At the r²SCAN level, cubic Cu3CsS3 in No. 223 (remark: without scattering by electrons; metallic, and in good metals electrons carry most of the heat; the lattice part leaves out scattering by electrons, so may be too high) shows an a-axis lattice thermal conductivity at 300 K (r2SCAN, phonon BTE) of 3.55 W m⁻¹ K⁻¹, a b-axis κl at T = 300 K obtained by solving the BTE with the r²SCAN functional of 3.55 W m⁻¹ K⁻¹, a κL along c at 300 K (r2SCAN-BTE) of 3.55 W m⁻¹ K⁻¹, a lattice contribution to the thermal conductivity at 300 K (directional average, single isotope per element, r2SCAN + BTE) of 3.56 W m⁻¹ K⁻¹ and a maximum directional lattice thermal conductivity at 300 K from the Boltzmann transport equation with r2SCAN of 3.55 W m⁻¹ K⁻¹. At the r²SCAN level, Zn2TiO4 in P4322 shows an a-axis lattice thermal conductivity at 300 K (r2SCAN, phonon BTE) of 5.17 W m⁻¹ K⁻¹, a b-axis κl at T = 300 K obtained by solving the BTE with the r²SCAN functional of 5.17 W m⁻¹ K⁻¹, a κL along c at 300 K (r2SCAN-BTE) of 5.14 W m⁻¹ K⁻¹, a phonon mean-free-path at a normalised accumulated thermal conductivity of 0.5 at 300 K (Peierls–Boltzmann equation, r²SCAN) of 93.6 nm, a lattice contribution to the thermal conductivity at 300 K (directional average, single isotope per element, r2SCAN + BTE) of 5.19 W m⁻¹ K⁻¹ and a relative weight of four-phonon processes in the scattering of heat-conducting phonons at 300 K (r2SCAN Boltzmann transport) of 9.9 %. At the r²SCAN level, cubic pyrochlore yttrium pyrogermanate shows an a-axis lattice thermal conductivity at 300 K (r2SCAN, phonon BTE) of 7.83 W m⁻¹ K⁻¹, a b-axis κl at T = 300 K obtained by solving the BTE with the r²SCAN functional of 7.83 W m⁻¹ K⁻¹, a κL along c at 300 K (r2SCAN-BTE) of 7.83 W m⁻¹ K⁻¹, a phonon mean-free-path at a normalised accumulated thermal conductivity of 0.5 at 300 K (Peierls–Boltzmann equation, r²SCAN) of 56.3 nm, a lattice contribution to the thermal conductivity at 300 K (directional average, single isotope per element, r2SCAN + BTE) of 7.89 W m⁻¹ K⁻¹ and a relative weight of four-phonon processes in the scattering of heat-conducting phonons at 300 K (r2SCAN Boltzmann transport) of 6.0 %. According to r²SCAN, Pb2YSbO6 in C2/c has an a-axis lattice thermal conductivity at 300 K (r2SCAN, phonon BTE) of 1.42 W m⁻¹ K⁻¹, a b-axis κl at T = 300 K obtained by solving the BTE with the r²SCAN functional of 1.31 W m⁻¹ K⁻¹, a κL along c at 300 K (r2SCAN-BTE) of 1.53 W m⁻¹ K⁻¹, a phonon mean-free-path at a normalised accumulated thermal conductivity of 0.5 at 300 K (Peierls–Boltzmann equation, r²SCAN) of 11.3 nm, a lattice contribution to the thermal conductivity at 300 K (directional average, single isotope per element, r2SCAN + BTE) of 1.44 W m⁻¹ K⁻¹ and a relative weight of four-phonon processes in the scattering of heat-conducting phonons at 300 K (r2SCAN Boltzmann transport) of 12.8 %. At the r²SCAN level, CsAcNb2O7 in P4/mmm shows an a-axis lattice thermal conductivity at 300 K (r2SCAN, phonon BTE) of 3.95 W m⁻¹ K⁻¹, a b-axis κl at T = 300 K obtained by solving the BTE with the r²SCAN functional of 3.95 W m⁻¹ K⁻¹, a κL along c at 300 K (r2SCAN-BTE) of 0.91 W m⁻¹ K⁻¹, a phonon mean-free-path at a normalised accumulated thermal conductivity of 0.5 at 300 K (Peierls–Boltzmann equation, r²SCAN) of 3.2 nm, a lattice contribution to the thermal conductivity at 300 K (directional average, single isotope per element, r2SCAN + BTE) of 2.94 W m⁻¹ K⁻¹ and a relative weight of four-phonon processes in the scattering of heat-conducting phonons at 300 K (r2SCAN Boltzmann transport) of 15.7 %. At the r²SCAN level, α-B2O3 in P3121 shows an a-axis lattice thermal conductivity at 300 K (r2SCAN, phonon BTE) of 10.91 W m⁻¹ K⁻¹, a b-axis κl at T = 300 K obtained by solving the BTE with the r²SCAN functional of 10.91 W m⁻¹ K⁻¹, a κL along c at 300 K (r2SCAN-BTE) of 4.97 W m⁻¹ K⁻¹, a phonon mean-free-path at a normalised accumulated thermal conductivity of 0.5 at 300 K (Peierls–Boltzmann equation, r²SCAN) of 13.9 nm, a lattice contribution to the thermal conductivity at 300 K (directional average, single isotope per element, r2SCAN + BTE) of 9.25 W m⁻¹ K⁻¹ and a relative weight of four-phonon processes in the scattering of heat-conducting phonons at 300 K (r2SCAN Boltzmann transport) of 13.3 %. Experimentally, B2O3 (amorphous) has a thermal conductivity of 0.58 W/(m K) (300 K). At the r²SCAN level, olivine-type Mg2SiS4 in No. 62 shows an a-axis lattice thermal conductivity at 300 K (r2SCAN, phonon BTE) of 3.21 W m⁻¹ K⁻¹, a b-axis κl at T = 300 K obtained by solving the BTE with the r²SCAN functional of 4.30 W m⁻¹ K⁻¹, a κL along c at 300 K (r2SCAN-BTE) of 6.55 W m⁻¹ K⁻¹, a phonon mean-free-path at a normalised accumulated thermal conductivity of 0.5 at 300 K (Peierls–Boltzmann equation, r²SCAN) of 29.3 nm, a lattice contribution to the thermal conductivity at 300 K (directional average, single isotope per element, r2SCAN + BTE) of 4.77 W m⁻¹ K⁻¹ and a relative weight of four-phonon processes in the scattering of heat-conducting phonons at 300 K (r2SCAN Boltzmann transport) of 6.0 %. According to r²SCAN, orthorhombic PtZr3C in No. 63 (remark: without scattering by electrons; metallic, and in good metals electrons carry most of the heat; the lattice part leaves out scattering by electrons, so may be too high) has an a-axis lattice thermal conductivity at 300 K (r2SCAN, phonon BTE) of 6.92 W m⁻¹ K⁻¹, a b-axis κl at T = 300 K obtained by solving the BTE with the r²SCAN functional of 4.25 W m⁻¹ K⁻¹, a κL along c at 300 K (r2SCAN-BTE) of 5.64 W m⁻¹ K⁻¹, a lattice contribution to the thermal conductivity at 300 K (directional average, single isotope per element, r2SCAN + BTE) of 5.81 W m⁻¹ K⁻¹ and a maximum directional lattice thermal conductivity at 300 K from the Boltzmann transport equation with r2SCAN of 6.92 W m⁻¹ K⁻¹. At the r²SCAN level, chalcopyrite silver gallium selenide shows an a-axis lattice thermal conductivity at 300 K (r2SCAN, phonon BTE) of 0.86 W m⁻¹ K⁻¹, a b-axis κl at T = 300 K obtained by solving the BTE with the r²SCAN functional of 0.86 W m⁻¹ K⁻¹, a κL along c at 300 K (r2SCAN-BTE) of 0.74 W m⁻¹ K⁻¹, a phonon mean-free-path at a normalised accumulated thermal conductivity of 0.5 at 300 K (Peierls–Boltzmann equation, r²SCAN) of 8.3 nm, a lattice contribution to the thermal conductivity at 300 K (directional average, single isotope per element, r2SCAN + BTE) of 0.83 W m⁻¹ K⁻¹ and a relative weight of four-phonon processes in the scattering of heat-conducting phonons at 300 K (r2SCAN Boltzmann transport) of 35.6 %. In experiments on it, the thermal conductivity is 1.1 W/(m K) (single crystal, in the basal plane) and the thermal conductivity is 1 W/(m K) (single crystal, along c). According to r²SCAN, monoclinic CdAg2SiTe2Se2 in No. 5 has an a-axis lattice thermal conductivity at 300 K (r2SCAN, phonon BTE) of 0.56 W m⁻¹ K⁻¹, a b-axis κl at T = 300 K obtained by solving the BTE with the r²SCAN functional of 0.66 W m⁻¹ K⁻¹, a κL along c at 300 K (r2SCAN-BTE) of 0.66 W m⁻¹ K⁻¹, a phonon mean-free-path at a normalised accumulated thermal conductivity of 0.5 at 300 K (Peierls–Boltzmann equation, r²SCAN) of 31.3 nm, a lattice contribution to the thermal conductivity at 300 K (directional average, single isotope per element, r2SCAN + BTE) of 0.62 W m⁻¹ K⁻¹ and a relative weight of four-phonon processes in the scattering of heat-conducting phonons at 300 K (r2SCAN Boltzmann transport) of 27.6 %. According to r2SCAN+D4, orthorhombic silicon monosulfide in No. 36 has an a-axis lattice thermal conductivity at 300 K (r2SCAN, phonon BTE) of 16.34 W m⁻¹ K⁻¹, a b-axis κl at T = 300 K obtained by solving the BTE with the r²SCAN functional of 0.98 W m⁻¹ K⁻¹, a κL along c at 300 K (r2SCAN-BTE) of 13.98 W m⁻¹ K⁻¹, a relative weight of four-phonon processes in the scattering of heat-conducting phonons at 300 K (r2SCAN Boltzmann transport) of 22.7 %, a phonon mean-free-path at a normalised accumulated thermal conductivity of 0.5 at 300 K (Peierls–Boltzmann equation, r²SCAN) of 18.2 nm and a lattice contribution to the thermal conductivity at 300 K (directional average, single isotope per element, r2SCAN + BTE) of 10.56 W m⁻¹ K⁻¹. According to r²SCAN, monoclinic Cu2SiTe3 in No. 9 has an a-axis lattice thermal conductivity at 300 K (r2SCAN, phonon BTE) of 6.45 W m⁻¹ K⁻¹, a b-axis κl at T = 300 K obtained by solving the BTE with the r²SCAN functional of 6.12 W m⁻¹ K⁻¹, a κL along c at 300 K (r2SCAN-BTE) of 6.30 W m⁻¹ K⁻¹, a phonon mean-free-path at a normalised accumulated thermal conductivity of 0.5 at 300 K (Peierls–Boltzmann equation, r²SCAN) of 123.4 nm, a lattice contribution to the thermal conductivity at 300 K (directional average, single isotope per element, r2SCAN + BTE) of 6.35 W m⁻¹ K⁻¹ and a relative weight of four-phonon processes in the scattering of heat-conducting phonons at 300 K (r2SCAN Boltzmann transport) of 11.9 %. At the r²SCAN level, Zn2InGaO5 in P63/mmc shows an a-axis lattice thermal conductivity at 300 K (r2SCAN, phonon BTE) of 27.32 W m⁻¹ K⁻¹, a b-axis κl at T = 300 K obtained by solving the BTE with the r²SCAN functional of 27.32 W m⁻¹ K⁻¹, a κL along c at 300 K (r2SCAN-BTE) of 15.11 W m⁻¹ K⁻¹, a phonon mean-free-path at a normalised accumulated thermal conductivity of 0.5 at 300 K (Peierls–Boltzmann equation, r²SCAN) of 115.9 nm, a lattice contribution to the thermal conductivity at 300 K (directional average, single isotope per element, r2SCAN + BTE) of 24.09 W m⁻¹ K⁻¹ and a relative weight of four-phonon processes in the scattering of heat-conducting phonons at 300 K (r2SCAN Boltzmann transport) of 7.0 %. According to r²SCAN, trigonal Mn2MgSb2 in No. 164 (remark: without scattering by spins) has an a-axis lattice thermal conductivity at 300 K (r2SCAN, phonon BTE) of 1.63 W m⁻¹ K⁻¹, a b-axis κl at T = 300 K obtained by solving the BTE with the r²SCAN functional of 1.63 W m⁻¹ K⁻¹, a κL along c at 300 K (r2SCAN-BTE) of 1.41 W m⁻¹ K⁻¹, a lattice contribution to the thermal conductivity at 300 K (directional average, single isotope per element, r2SCAN + BTE) of 1.56 W m⁻¹ K⁻¹ and a maximum directional lattice thermal conductivity at 300 K from the Boltzmann transport equation with r2SCAN of 1.63 W m⁻¹ K⁻¹. According to r2SCAN+rVV10, tetragonal Pr2PbS4 in No. 122 has an a-axis lattice thermal conductivity at 300 K (r2SCAN, phonon BTE) of 1.16 W m⁻¹ K⁻¹, a b-axis κl at T = 300 K obtained by solving the BTE with the r²SCAN functional of 1.16 W m⁻¹ K⁻¹, a κL along c at 300 K (r2SCAN-BTE) of 1.17 W m⁻¹ K⁻¹, a phonon mean-free-path at a normalised accumulated thermal conductivity of 0.5 at 300 K (Peierls–Boltzmann equation, r²SCAN) of 17.2 nm, a lattice contribution to the thermal conductivity at 300 K (directional average, single isotope per element, r2SCAN + BTE) of 1.17 W m⁻¹ K⁻¹ and a relative weight of four-phonon processes in the scattering of heat-conducting phonons at 300 K (r2SCAN Boltzmann transport) of 13.0 %. According to r²SCAN, Cu2MgSiTe4 in I-42m has an a-axis lattice thermal conductivity at 300 K (r2SCAN, phonon BTE) of 6.41 W m⁻¹ K⁻¹, a b-axis κl at T = 300 K obtained by solving the BTE with the r²SCAN functional of 6.41 W m⁻¹ K⁻¹, a κL along c at 300 K (r2SCAN-BTE) of 5.29 W m⁻¹ K⁻¹, a phonon mean-free-path at a normalised accumulated thermal conductivity of 0.5 at 300 K (Peierls–Boltzmann equation, r²SCAN) of 117.9 nm, a lattice contribution to the thermal conductivity at 300 K (directional average, single isotope per element, r2SCAN + BTE) of 6.17 W m⁻¹ K⁻¹ and a relative weight of four-phonon processes in the scattering of heat-conducting phonons at 300 K (r2SCAN Boltzmann transport) of 17.2 %.